Simulation summary

clean (0001) surface of cobalt, surface Co atom (bonded to 9 Co, and to Al of the adsorbate; level with the adsorbate-free surface's top heavy atom; one of 3 alike) beside reacted AlMe2Cl (split into CH3Al (on Co), CH3 (on Co) and Cl (on Co)), 1.19 nm⁻² coverage; PBEsol ΔSCF on r²SCAN+rVV10 geometries (remark: its lab check passed, but had no case like this; its calibration, in a metal, may not carry over; other products may be lower; about the mean of a spin-split line); Co 2p3/2 binding energy (referenced to the Fermi level, calibrated to one measured line): 778.19 eV
interstitial H in amorphous In-Ga-O with an In/Ga atomic ratio of 1/1, simulation cell of 180 atoms, sample ID 6, Fermi level at the conduction band bottom, energies vs. ½H2; HSE06 (relaxed in HSE06) (remark: a learned potential made the glass; not checked against measurements); lowest defect formation energy over all sites, charge state +1: -0.99 eV; minimum formation energy across sites in the -1 charge state, excluding non-hydride configurations at -1: 0.91 eV
Ti(OiPr)4 adsorbed on amorphous Si3N4 with 4.3 NH2 and 4.3 NH per nm², coverage 0.43 × 10¹⁴ cm⁻², molecular state; r²SCAN+rVV10 (remark: partly dissociated, with a bond stretched by over 18%; one small patch, and a learned potential made the glass; the surface is metastable, as it has a lower form; a bond of the surface opens); shortest Ti-N bond length between adsorbate and surface: 2.17 Å; shortest O-Si bond length between adsorbate and surface: 1.69 Å; largest change in Ti-O bond length on adsorption: 0.368 Å; largest change in C-O bond length on adsorption: 0.066 Å; largest Δr(C–C) upon adsorption: -0.010 Å
substitutional defect (CN)_Se in an unsupported 2H-MoSe2 monolayer; HSE06 (remark: a lower bound, as the guest's own compounds aren't counted; not checked against measurements); formation energy of the neutral defect under Mo-rich conditions, with C from graphite and N from N2 gas: 2.41 eV; formation energy of the neutral defect under Se-rich conditions, with C from graphite and N from N2 gas: 3.56 eV
the gas-phase dissociative electron attachment e⁻ + SiMe(OMe)2 → Si(OMe)2 + CH3⁻; PBE0-D3(BJ)//ωB97X-D3(BJ) (remark: not checked against measurements); thermodynamic threshold energy at 0 K: 1.90 eV
wurtzite AlN in P63mc, As on Al's site, charge -1, spin 1/2, about Cs symmetry, nucleus: N with 4 Al at 1.88 to 1.90 Å, 3.33 Å from the atom with the most spin, mean of 2 alike; PBEsol on HSE06 geometries (remark: this charge is never the stable one); a_iso(¹⁴N): 5.37 MHz; nitrogen-14 anisotropic hyperfine parameter (A∥ − a)/2: 0.83 MHz; C_Q(¹⁴N): 0.13 MHz; Voronoi spin population of the atom: 0.024 electrons
CHCHCHCCH adsorbed on Si-terminated NbSi2(10-12); rev-vdW-DF2; minimum adsorbate–surface C–Si distance: 1.84 Å; minimum adsorbate–surface C–Nb distance: 2.33 Å; maximum C–H bond distance in the adsorbate: 1.10 Å; largest C-C bond length inside the adsorbate: 1.44 Å
3C-SiC (F-43m) with Ga on 3.12% of the Si sites (1.5×10²¹ cm⁻³), periodic array of neutral dopants, at the undoped r2SCAN lattice, no spin-orbit coupling; HSE06 on r²SCAN geometries (remark: this method missed its lab check); theoretical energy gap change due to doping, between the band edges of host character: -0.066 eV
c-indium sesquioxide, V_In, indium site having 6 oxygen neighbours, mean distance 2.18 Å, excess of spin-up over spin-down worth 1 μB at charge -2 and 0 μB at charge -3, charge -2 relaxed to a metastable form; r²SCAN (remark: one charge is never the lowest (negative U); the host also self-traps holes; from an extrapolated curve; such barriers missed their lab check, and real ones can be far lower); ΔE_b for hole capture, q = -3 (classical, from potential energy curves along the configuration coordinate): 0.49 eV
gas-phase dissociative electron attachment e⁻ + SiH(NHtBu)2 → Si(NHtBu)2 + H⁻; r²SCAN-D4//ωB97X-D3(BJ) (remark: not checked against measurements); thermodynamic threshold energy at 0 K: 1.22 eV
reaction Ni(Cp)* + H* → Ni* + CpH* on Ni(111); harmonic transition-state theory on optB88-vdW//rev-vdW-DF2 (remark: the same calculation in rev-vdW-DF2 missed its lab check on barriers; a lower path, on which other bonds change too, may exist; only an estimate, as no saddle converged); log10 of the forward reaction rate per site in s⁻¹ at unit coverages and 200 °C: -2.1; log10 of the forward reaction rate per site in s⁻¹ at unit coverages and 300 °C: 0.4; log10 of the forward reaction rate per site in s⁻¹ at unit coverages and 400 °C: 2.1; log10(k_rev/s⁻¹) at 300 °C, per site at unit coverages: 8.4
reaction Ir(EtCp)(chd)* + O* → Ir(cyclo[CH2CHCHCHCHCH])(EtCp)* + OH* on Ir(111) precovered with 7.4 O per nm², 1.61 nm² cell, chd: 1,3-cyclohexadiene; r²SCAN+rVV10//rev-vdW-DF2 (remark: the same calculation in rev-vdW-DF2 missed its lab check on clean surfaces' barriers; the barrier may be too high, as the path starts above the reactants' lowest state; it binds differently on the clean surface; the clean surface's cell may differ in width); change in apparent activation energy relative to the clean surface, both measured from the gas phase: 0.54 eV
an isolated pair of neutral Pd and Ir atoms, lowest electronic state found, head-on collision, by centre-of-mass energy; scalar-relativistic ωB97M-V (remark: not checked against measurements); distance of closest approach at 300 eV: 0.966 Å; distance of closest approach at 1000 eV: 0.736 Å; distance of closest approach at 3000 eV: 0.542 Å
CH3C(CH)NCCH2 on Si-terminated CoSi2(111); rev-vdW-DF2; minimum adsorbate–surface C–Si distance: 1.92 Å; minimum adsorbate–surface C–Co distance: 2.01 Å; minimum adsorbate–surface N–Si distance: 1.87 Å; largest C-C bond length inside the adsorbate: 1.50 Å; maximum C–N bond distance in the adsorbate: 1.44 Å
substitutional Cl on the O site in amorphous Ga-Zn-O (Ga:Zn = 1:2), charge +1, as a chloride ion, with Cl bonded to Zn at 2.40 Å, Ga at 2.44 Å, Zn at 2.64 Å, Zn at 2.79 Å; r²SCAN (remark: a learned potential made the glass); maximum harmonic wavenumber ν̃_max of the defect atoms, host held fixed: 264 cm^-1; Bader charge on that Cl atom: -0.67 e
amorphous In-Ga-Zn oxide (In:Ga:Zn = 1:2:1), In atom (bonded to 6 O; 2.46 Å from the defect) at interstitial H (charge -1; as a hydroxyl; nearest metals Ga at 2.3 Å, In at 2.5 Å, Ga at 2.6 Å, In at 2.8 Å and Ga at 2.9 Å); LAK on r²SCAN geometries (remark: such values missed their lab check, which had only other elements; a learned potential made the glass; it may ionize in a larger cell; metals trap two of the electrons, and in HSE06 such forms are almost never as stable as charge +1; includes a lasting rearrangement of the glass); QCC C_Q for In-115: 213 MHz